Simulation summary

compound & symmetry & method & result \\
\hline
Fe$_4$YGd$_3$O$_{12}$ & Pm, no. 6 & r2SCAN+U shifted to the HSE06 gap & direct optical absorption onset E$_{onset}$ at 1 μm⁻¹ 3.72 eV; calculated absorption onset energy minus bandgap 0.08 eV; direct optical absorption onset E$_{onset}$ at 10 μm⁻¹ 3.94 eV; coefficient of direct absorption for 589 nm light 0.00 per μm; ideal solar cell efficiency for a 0.5 μm thick absorber with direct absorption only 0.5 % \\
GaNi$_4$La$_2$P$_3$ & P$\bar{4}$m2, no. 115 & r2SCAN & average interband dielectric loss factor ε″ over the 800–2500 nm band 23 \\